We ran DFT-r2SCAN on Zn2Fe3Ge in R-3m (on the lattice of Mg2Fe3Ge) and found that its magnetic moment per atom is 1.2 Bohr magnetons per atom.
We ran DFT-PBEsol on Cu8Ti3 in No. 12 and found that its magnetic moment per atom is 0.1 Bohr magnetons per atom.